Simulation summary

r²SCAN+rVV10 run on SiCl4 on the α-cristobalite SiO2(101) facet with 4.9 OCH3 moieties per nm², non-dissociative adsorption, θ = 0.61 nm⁻² (remark: distant slab atoms move, so it may depend on the cell's size; at best metastable, as a reacted form is lower in r2SCAN+rVV10) finished: substrate deformation energy E_def,sub = 0.14 eV, deformation energy of the adsorbate = 0.01 eV, E_int between the deformed adsorbate and surface = -0.54 eV, nonlocal vdW term of the adsorption energy = -0.37 eV, ΔZPE_ads = 0.01 eV, highest normal-mode wavenumber of the adsorbate in the harmonic approximation = 617 1/cm
optB88-vdW//r²SCAN+rVV10 run on amorphous InGaZnO4 with 6.9 OH per 100 Å² of surface, reaction O-H* + Hf(NMe2)4 → O-Hf(NMe2)3* + HNMe2 (Hf(NMe2)4 = tetrakis(dimethylamido)hafnium) at a full inhibitor layer of aniline (bound by aniline + OH* → C6H6N* + H2O; 4.3 per nm²), surface cell area 1.16 nm² (remark: not checked against measurements; may be too low, as electrons probably enter the slab's coarsely sampled conduction band; one patch of a glass that a learned potential made; the slab has a lower form) finished: E(adsorbed products) − E(separated reactants) = 1.53 eV, ΔE_rxn (separated reactants → separated products) = 1.00 eV